{"compound": "oxidation of the Ga–As bond in the GaAs cluster model Ga(OH)₂(H₂O)-AsH₂ by H₂O₂ in aqueous solution", "system": "3 more waters included explicitly, 1 mol dm⁻³ etchant, oxidation proceeds stepwise", "method": "ωB97M-V/SMD//B3LYP-D4", "remark": "this method missed its lab check; B3LYP-D4 and ωB97M-V disagree, so the saddle may be misplaced; probably too high, as this functional overestimates saddles with a long O-O bond; the metal has fewer neighbors than in many solids, so may react far more easily than its film; the metal may hold too few waters; ωB97M-V's barriers on metals are below measured ones", "maximum Gibbs energy rise from the reactants or any minimum to a later transition state at 25 °C [kJ mol⁻¹]": 117.1, "log10 of the per-bond transition state theory rate in s⁻¹ at 25 °C in 1 M etchant": -7.7}
{"compound": "the aqueous cleavage of the Si-Cl bond of Si(OSiH3)3-Cl (a cluster model of SiO2 with leftover Cl) by F⁻", "system": "3 further explicit waters, etchant at 1 mol/L, associative path", "method": "LC-ωPBE-D3(BJ)/SMD//B3LYP-D4", "remark": "this method missed its lab check; rough, as its top isn't a saddle", "maximum Gibbs energy rise from the reactants or any minimum to a later transition state at 25 °C [kJ mol⁻¹]": 48.2, "log10 of the per-bond transition state theory rate in s⁻¹ at 25 °C in 1 M etchant": 4.3}
{"compound": "aqueous-phase Ge–H bond breaking by the OH⁻ ion in GeH₂(GeH₃)-H (a molecular model of germanium)", "system": "direct mechanism with no adduct intermediate, 3 additional explicit waters, etchant concentration 1 mol/L", "method": "LC-ωPBE-D3(BJ)/SMD//B3LYP-D4", "remark": "this method missed its lab check; rough, as its top isn't a saddle; ωB97M-V's barriers for Ge and SiGe are far above those from measured etch rates", "maximum Gibbs energy rise from the reactants or any minimum to a later transition state at 25 °C [kJ mol⁻¹]": 132.3, "log10 of the per-bond transition state theory rate in s⁻¹ at 25 °C in 1 M etchant": -10.4}
{"compound": "the aqueous cleavage of the Si-N bond of Si(OH)3-NHBH2 (a cluster model of SiBN) by OH⁻", "system": "3 further explicit waters, etchant at 1 mol/L, associative path", "method": "ωB97M-V/SMD//B3LYP-D4", "remark": "this method missed its lab check; ωB97M-V's Si-N barriers are far below those from measured etch rates", "maximum Gibbs energy rise from the reactants or any minimum to a later transition state at 25 °C [kJ mol⁻¹]": 68.8, "log10 of the per-bond transition state theory rate in s⁻¹ at 25 °C in 1 M etchant": 0.7, "log10 of the dilute-limit bimolecular TST rate constant per bond in M⁻¹ s⁻¹ at 25 °C": 3.1}
{"compound": "Si–N bond cleavage by HF₂⁻ at Si(NH₂)₂-NH in the Si(NH₂)₂NH(SiH₂NH) ring (silicon nitride cluster model) in aqueous solution", "system": "3 additional explicit water molecules, 1 M etchant, associative mechanism", "method": "PBE0-D3(BJ)/SMD//B3LYP-D4", "remark": "this method missed its lab check; ωB97M-V's Si-N barriers are far below those from measured etch rates", "maximum Gibbs energy rise from the reactants or any minimum to a later transition state at 25 °C [kJ mol⁻¹]": 43.0, "log10 of the per-bond transition state theory rate in s⁻¹ at 25 °C in 1 M etchant": 5.3}
{"compound": "oxidation of the Ge–Si bond in the SiGe cluster model Ge(SiH₃)(OH)₂-SiH₃ by H₂O₂ in aqueous solution", "system": "2 more waters included explicitly, 1 mol dm⁻³ etchant, oxidation proceeds stepwise", "method": "LC-ωPBE-D3(BJ)/SMD//B3LYP-D4", "remark": "this method missed its lab check; ωB97M-V's barriers for Ge and SiGe are far above those from measured etch rates", "maximum Gibbs energy rise from the reactants or any minimum to a later transition state at 25 °C [kJ mol⁻¹]": 116.8, "log10 of the per-bond transition state theory rate in s⁻¹ at 25 °C in 1 M etchant": -7.7}
{"compound": "HF-induced Si–H bond rupture in Si(OH)₂F-H in aqueous media", "system": "3 additional explicit water molecules, 1 M etchant, associative mechanism", "method": "LC-ωPBE-D3(BJ)/SMD//B3LYP-D4", "remark": "this method missed its lab check", "maximum Gibbs energy rise from the reactants or any minimum to a later transition state at 25 °C [kJ mol⁻¹]": 75.3, "log10 of the per-bond transition state theory rate in s⁻¹ at 25 °C in 1 M etchant": -0.4}
{"compound": "aqueous oxidation of the Si-B bond of Si(OH)3-BH3⁻ (a cluster model of boron-doped silicon) by peracetic acid", "system": "3 additional explicit water molecules, 1 M etchant, single-step oxidation", "method": "ωB97M-V/SMD//B3LYP-D4", "remark": "this method missed its lab check", "maximum Gibbs energy rise from the reactants or any minimum to a later transition state at 25 °C [kJ mol⁻¹]": 105.6, "log10 of the per-bond transition state theory rate in s⁻¹ at 25 °C in 1 M etchant": -5.7, "log10 of the dilute-limit bimolecular TST rate constant per bond in M⁻¹ s⁻¹ at 25 °C": -5.7}
{"compound": "aqueous cleavage of the B-N bond of B(NH2)(OH)-NHB(NH2)2 (a cluster model of boron nitride) by F⁻", "system": "3 extra explicit H2O, [etchant] = 1 M, associative alternative to the lowest pathway found", "method": "r2SCAN-D4/SMD//B3LYP-D4", "remark": "this method missed its lab check", "maximum Gibbs energy rise from the reactants or any minimum to a later transition state at 25 °C [kJ mol⁻¹]": 87.4}
{"compound": "aqueous cleavage of the Si-N bond of Si(NH2)3-N(SiH3)2 (a cluster model of silicon nitride) by water (helped by NH4⁺)", "system": "3 extra explicit H2O, [etchant] = 1 M, associative alternative to the lowest pathway found", "method": "ωB97M-V/SMD//B3LYP-D4", "remark": "this method missed its lab check; ωB97M-V's Si-N barriers are far below those from measured etch rates", "maximum Gibbs energy rise from the reactants or any minimum to a later transition state at 25 °C [kJ mol⁻¹]": 92.4}
{"compound": "water-induced In–P bond scission in aqueous In(OH)₂(H₂O)-PH₂ (a molecular model of InP)", "system": "1 further explicit water, in pure water, hydrolysis", "method": "PBE0-D3(BJ)/SMD//B3LYP-D4", "remark": "this method missed its lab check; the metal has fewer neighbors than in many solids, so may react far more easily than its film; the metal may hold too few waters; ωB97M-V's barriers on metals are below measured ones", "maximum Gibbs energy rise from the reactants or any minimum to a later transition state at 25 °C [kJ mol⁻¹]": 81.6, "log10 of the Eyring rate constant per bond (s⁻¹) in pure water at 25 °C": -1.5}
{"compound": "cleavage of the Si–O bond in the Ga silicate model cluster Si(OH)₃-OGa(OH)₂(H₂O) by aqueous HF₂⁻", "system": "3 extra explicit H2O, [etchant] = 1 M, associative alternative to the lowest pathway found", "method": "PBE0-D3(BJ)/SMD//B3LYP-D4", "remark": "this method missed its lab check; the metal has fewer neighbors than in many solids, so may react far more easily than its film; the metal may hold too few waters; forms with a further bridge, which can be much lower, were left out", "maximum Gibbs energy rise from the reactants or any minimum to a later transition state at 25 °C [kJ mol⁻¹]": 56.2}
{"compound": "aqueous cleavage of the Si-H bond of Si(AsH2)(SiH3)(OH)-H (a cluster model of silicon with arsenic) by HF", "system": "3 additional explicit water molecules, 1 M etchant, associative mechanism", "method": "ωB97M-V/SMD//B3LYP-D4", "remark": "this method missed its lab check", "maximum Gibbs energy rise from the reactants or any minimum to a later transition state at 25 °C [kJ mol⁻¹]": 67.0, "log10 of the per-bond transition state theory rate in s⁻¹ at 25 °C in 1 M etchant": 1.1, "log10 of the dilute-limit bimolecular TST rate constant per bond in M⁻¹ s⁻¹ at 25 °C": 1.1}
{"compound": "Si-O bond breaking by F⁻(aq) in SiO₂ modeled as a Si(OH)₃-OSi(OH)₃ cluster", "system": "3 additional explicit water molecules, 1 M etchant, associative mechanism", "method": "ωB97M-V/SMD//B3LYP-D4", "remark": "this method missed its lab check", "maximum Gibbs energy rise from the reactants or any minimum to a later transition state at 25 °C [kJ mol⁻¹]": 54.3, "log10 of the per-bond transition state theory rate in s⁻¹ at 25 °C in 1 M etchant": 3.3, "log10 of the dilute-limit bimolecular TST rate constant per bond in M⁻¹ s⁻¹ at 25 °C": 4.1}
{"compound": "cleavage of the Si–C bond in Si(CH₂SiH₃)₂F-CH₂SiH₃ (model cluster for SiC or SiCO) by aqueous F⁻", "system": "3 additional explicit water molecules, 1 M etchant, associative mechanism", "method": "PBE0-D3(BJ)/SMD//B3LYP-D4", "remark": "this method missed its lab check", "maximum Gibbs energy rise from the reactants or any minimum to a later transition state at 25 °C [kJ mol⁻¹]": 162.3, "log10 of the per-bond transition state theory rate in s⁻¹ at 25 °C in 1 M etchant": -15.6}
{"compound": "the aqueous cleavage of the Si-N bond of Si(NH2)3-N(CH3)SiH3 (a cluster model of SiCN) by F⁻", "system": "3 further explicit waters, etchant at 1 mol/L, associative path", "method": "PBE0-D3(BJ)/SMD//B3LYP-D4", "remark": "this method missed its lab check; ωB97M-V's Si-N barriers are far below those from measured etch rates", "maximum Gibbs energy rise from the reactants or any minimum to a later transition state at 25 °C [kJ mol⁻¹]": 73.7, "log10 of the per-bond transition state theory rate in s⁻¹ at 25 °C in 1 M etchant": -0.1}
{"compound": "aqueous cleavage of the Si-Si bond of SiH(OH)-SiH2 in the ring SiH(OH)(SiH2)3 (a cluster model of amorphous silicon) by OH⁻", "system": "extra explicit waters: 3, etchant: 1 M, mechanism: direct (no adduct), path: alternative to the lowest found", "method": "r2SCAN-D4/SMD//B3LYP-D4", "remark": "this method missed its lab check", "maximum Gibbs energy rise from the reactants or any minimum to a later transition state at 25 °C [kJ mol⁻¹]": 58.1}
{"compound": "aqueous-phase scission of the silicon–germanium bond in SiH₂(OH)-Ge(GeH₃)₃ (a molecular model for SiGe) by HF", "system": "3 additional explicit water molecules, 1 M etchant, associative mechanism", "method": "LC-ωPBE-D3(BJ)/SMD//B3LYP-D4", "remark": "this method missed its lab check; ωB97M-V's barriers for Ge and SiGe are far above those from measured etch rates", "maximum Gibbs energy rise from the reactants or any minimum to a later transition state at 25 °C [kJ mol⁻¹]": 72.2, "log10 of the per-bond transition state theory rate in s⁻¹ at 25 °C in 1 M etchant": 0.1}
{"compound": "joint attack of HF and H₃O⁺ in water that cleaves the Ge–O bond of GeF₃-OSiH₃ (a molecular model of SiGe oxide)", "system": "microsolvated by 3 additional H2O, c(preassociated etchant) = 1 mol/L, associative path", "method": "LC-ωPBE-D3(BJ)/SMD//B3LYP-D4", "remark": "this method missed its lab check; rough, as its top isn't a saddle", "maximum Gibbs energy rise from the reactants or any minimum to a later transition state at 25 °C [kJ mol⁻¹]": 43.6, "decadic logarithm of the Eyring–Polanyi rate per bond in s⁻¹ at 25 °C with the pre-formed etchant complex at 1 mol dm⁻³": 5.2}
{"compound": "titanium silicate model compound Si(OH)₃-OTi(OH)₃ undergoing neutral Si–O hydrolysis in aqueous medium", "system": "model with 3 extra explicit waters, reacting associatively in pure water", "method": "LC-ωPBE-D3(BJ)/SMD//B3LYP-D4", "remark": "this method missed its lab check; the metal has fewer neighbors than in many solids, so may react far more easily than its film; the metal may hold too few waters; forms with a further bridge, which can be much lower, were left out", "maximum Gibbs energy rise from the reactants or any minimum to a later transition state at 25 °C [kJ mol⁻¹]": 68.1, "log10 of the Eyring rate constant per bond (s⁻¹) in pure water at 25 °C": 0.9}
{"compound": "the aqueous cleavage of the Si-N bond of Si(NH2)2F-NHSiH3 (a cluster model of silicon nitride) by HF2⁻", "system": "2 further explicit waters, etchant at 1 mol/L, associative path", "method": "r2SCAN-D4/SMD//B3LYP-D4", "remark": "this method missed its lab check; probably overstates the barrier, as another protonated group would leave first; ωB97M-V's Si-N barriers are far below those from measured etch rates", "maximum Gibbs energy rise from the reactants or any minimum to a later transition state at 25 °C [kJ mol⁻¹]": 58.0, "log10 of the per-bond transition state theory rate in s⁻¹ at 25 °C in 1 M etchant": 2.6}
{"compound": "aqueous cleavage of the Ge-O bond of Ge(OH)3-OSiH3 (a cluster model of SiGe's oxide) by H2O2 (keeping its O-O bond)", "system": "3 additional explicit water molecules, 1 M etchant, associative mechanism", "method": "ωB97M-V/C-PCM//B3LYP-D4", "remark": "this method missed its lab check", "maximum Gibbs energy rise from the reactants or any minimum to a later transition state at 25 °C [kJ mol⁻¹]": 74.4, "log10 of the per-bond transition state theory rate in s⁻¹ at 25 °C in 1 M etchant": -0.2}
{"compound": "the aqueous cleavage of the Ge-Si bond of Ge(SiH3)2F-SiH3 (a cluster model of SiGe) by water", "system": "3 further explicit waters, in pure water, an alternative to the lowest path found, direct path with no adduct", "method": "PBE0-D3(BJ)/SMD//B3LYP-D4", "remark": "this method missed its lab check; ωB97M-V's barriers for Ge and SiGe are far above those from measured etch rates", "maximum Gibbs energy rise from the reactants or any minimum to a later transition state at 25 °C [kJ mol⁻¹]": 166.2}
{"compound": "Ga-N bond breaking by Cl⁻(aq) in GaN modeled as a Ga(OH)₂(H₂O)-NHGa(OH)₂(H₂O) cluster", "system": "with 3 extra explicit water molecules and 1 M etchant, route where the new group first attaches to the metal", "method": "PBE0-D3(BJ)/SMD//B3LYP-D4", "remark": "this method missed its lab check; the metal has fewer neighbors than in many solids, so may react far more easily than its film; the metal may hold too few waters; ωB97M-V's barriers on metals are below measured ones; forms with a further bridge, which can be much lower, were left out", "maximum Gibbs energy rise from the reactants or any minimum to a later transition state at 25 °C [kJ mol⁻¹]": 56.9, "log10 of the per-bond transition state theory rate in s⁻¹ at 25 °C in 1 M etchant": 2.8}
{"compound": "reaction of H₃O⁺(aq) with the GaN model cluster Ga(OH)₂(H₂O)-NHGa(OH)₂(H₂O) that hydrolyzes the Ga–N bond", "system": "explicit solvation by 3 extra waters, 1 molar etchant, hydrolytic mechanism", "method": "PBE0-D3(BJ)/SMD//B3LYP-D4", "remark": "this method missed its lab check; the metal has fewer neighbors than in many solids, so may react far more easily than its film; the metal may hold too few waters; ωB97M-V's barriers on metals are below measured ones; forms with a further bridge, which can be much lower, were left out", "maximum Gibbs energy rise from the reactants or any minimum to a later transition state at 25 °C [kJ mol⁻¹]": 60.1, "log10 of the per-bond transition state theory rate in s⁻¹ at 25 °C in 1 M etchant": 2.3}
{"compound": "the aqueous cleavage of the Si-Sn bond of SiF3-SnH3 (a cluster model of SiGeSn) by HF2⁻", "system": "3 further explicit waters, etchant at 1 mol/L, an alternative to the lowest path found, associative path", "method": "LC-ωPBE-D3(BJ)/SMD//B3LYP-D4", "remark": "this method missed its lab check; rough, as a constrained structure stands in for a saddle", "maximum Gibbs energy rise from the reactants or any minimum to a later transition state at 25 °C [kJ mol⁻¹]": 37.7}
{"compound": "OH⁻-mediated Si–N bond breaking in the SiF₃-NHSi(OH)₃ cluster model of silicon nitride in water", "system": "3 additional explicit water molecules, 1 M etchant, associative mechanism", "method": "ωB97M-V/C-PCM//B3LYP-D4", "remark": "this method missed its lab check; ωB97M-V's Si-N barriers are far below those from measured etch rates", "maximum Gibbs energy rise from the reactants or any minimum to a later transition state at 25 °C [kJ mol⁻¹]": 65.1, "log10 of the per-bond transition state theory rate in s⁻¹ at 25 °C in 1 M etchant": 1.4}
{"compound": "the aqueous cleavage of the Si-O bond of SiF3-OGe(OH)3 (a cluster model of SiGe's oxide) by HF", "system": "3 further explicit waters, etchant at 1 mol/L, an alternative to the lowest path found, associative path", "method": "PBE0-D3(BJ)/SMD//B3LYP-D4", "remark": "this method missed its lab check; the vibrations don't confirm a saddle", "maximum Gibbs energy rise from the reactants or any minimum to a later transition state at 25 °C [kJ mol⁻¹]": 34.5}
{"compound": "W-O bond breaking by F⁻(aq) in WO₃ modeled as a WO₂(OH)-OWO₂OH cluster", "system": "with 3 extra explicit water molecules and 1 M etchant, route where the new group first attaches to the metal", "method": "r2SCAN-D4/SMD//B3LYP-D4", "remark": "this method missed its lab check; the metal has fewer neighbors than in many solids, so may react far more easily than its film; the metal may hold too few waters; ωB97M-V's barriers on metals are below measured ones; forms with a further bridge, which can be much lower, were left out", "maximum Gibbs energy rise from the reactants or any minimum to a later transition state at 25 °C [kJ mol⁻¹]": 37.0, "log10 of the per-bond transition state theory rate in s⁻¹ at 25 °C in 1 M etchant": 6.3}
{"compound": "reaction of Si(NH₂)₂F-N(SiH₃)₂ (SiN cluster model) with liquid water to break the Si-N bond", "system": "model with 3 extra explicit waters, reacting associatively in pure water", "method": "r2SCAN-D4/SMD//B3LYP-D4", "remark": "this method missed its lab check; probably overstates the barrier, as another protonated group would leave first; ωB97M-V's Si-N barriers are far below those from measured etch rates", "maximum Gibbs energy rise from the reactants or any minimum to a later transition state at 25 °C [kJ mol⁻¹]": 63.9, "log10 of the Eyring rate constant per bond (s⁻¹) in pure water at 25 °C": 1.6}
{"compound": "aqueous Si–Si hydrolysis of the silicon model cluster Si(SiH₃)₂F–SiH₃", "system": "3 additional explicit water molecules, pure water, associative pathway, not the lowest one found", "method": "DLPNO-CCSD(T)/CBS//B3LYP-D4 plus ωB97M-V/SMD solvation", "remark": "this method missed its lab check", "maximum Gibbs energy rise from the reactants or any minimum to a later transition state at 25 °C [kJ mol⁻¹]": 127.7}
{"compound": "Si–Si bond-breaking reaction in H2O solution between the F⁻ anion and an edge SiH₂-Si unit of the H-saturated Si10 cage representing a silicon (100) facet", "system": "extra explicit waters: 3, etchant: 1 M, mechanism: direct (no adduct), path: alternative to the lowest found", "method": "ωB97M-V/C-PCM//B3LYP-D4", "remark": "this method missed its lab check; rough, as a constrained structure stands in for a saddle", "maximum Gibbs energy rise from the reactants or any minimum to a later transition state at 25 °C [kJ mol⁻¹]": 87.6}